DFT results

1. ordered W0.5Mo0.5Te2, substitutional Cr on the W site in a sheet, substituted fraction x = 1/6: hybrid DFT (HSE06) ionization energy 5.17 eV
2. AlAs4In5P2 (space group P3m1, #156), neutral As monovacancy (site 4 of 4), supercell size: 48 atoms: hybrid DFT (HSE06) (remark: doubtful) total magnetization of the cell 0.500 Bohr magnetons, largest local spin magnetic moment μ_spin 0.059 Bohr magnetons
3. Hf2VS4Te2 (space group C2/m), sheet, 1 layer: PBEsol+SOC total magnetic moment per atom 0.17 μB/atom
4. Y6Al2N (space group Fm-3m): PET-MAD-S 1.6 (machine-learned potential) wavenumber of the lowest-lying optical phonon at the Brillouin zone centre (negative if imaginary) 47.97 cm-1